[optB88-vdW on rev-vdW-DF2 geometries] clean Cu(111) single-crystal surface, ordered monolayer of the carboxylic acid C7HF5O2 (R-COOH → RCOO* + ½ H2, R = pentafluorophenyl), 2.6 × 10¹⁴ molecules/cm², 1 per cell (remark: not checked against measurements): energy change per molecule on reaction of the gas with the uncoated surface (negative if energy is released) = -1.05 eV
[BEEF-vdW on rev-vdW-DF2 geometries] clean Mo(110) single-crystal surface, ordered monolayer of the thiol C12H10S (R-SH → RS* + ½ H2, R = biphenyl-4-yl), 3.58 × 10¹⁴ molecules/cm², 1 per cell (remark: not checked against measurements): energy change per molecule on reaction of the gas with the uncoated surface (negative if energy is released) = -2.62 eV, surface work function prior to functionalisation = 4.79 eV
[BEEF-vdW on rev-vdW-DF2 geometries] unmodified HfO2(001) in the monoclinic phase, ordered monolayer of the thiol C18H38S (R-SH → RS* + H*, R = octadecyl, H* on a surface anion), 3.79 × 10¹⁴ molecules/cm², 1 per cell (remark: not checked against measurements): energy change per molecule on reaction of the gas with the uncoated surface (negative if energy is released) = -2.10 eV
[optB88-vdW on rev-vdW-DF2 geometries] bare α-Al2O3(0001), ordered monolayer of the carboxylic acid C12H22O2 (R-COOH → RCOO* + H*, R = undec-10-enyl, H* on a surface anion), 5.11 molecules per nm², 1 per cell (remark: not checked against measurements): energy change per molecule on reaction of the gas with the uncoated surface (negative if energy is released) = -3.46 eV
[optB88-vdW on rev-vdW-DF2 geometries] bare W(110), ordered monolayer of the carboxylic acid C19H38O2 (R-COOH → RCOO* + ½ H2, R = octadecyl), 3.54 molecules per nm², 1 per cell (remark: not checked against measurements; a carboxylate has bent over, and binds through its carbon too): energy change per molecule on reaction of the gas with the uncoated surface (negative if energy is released) = -4.42 eV
[r2SCAN+rVV10 on rev-vdW-DF2 geometries] clean Ru(0001) single-crystal surface, ordered monolayer of the alkyne C8H6 (R-C≡CH → RCC* + ½ H2, R = phenyl), 3.97 × 10¹⁴ molecules/cm², 2 per cell (remark: not checked against measurements): energy change per molecule on reaction of the gas with the uncoated surface (negative if energy is released) = -3.12 eV, surface work function prior to functionalisation = 5.17 eV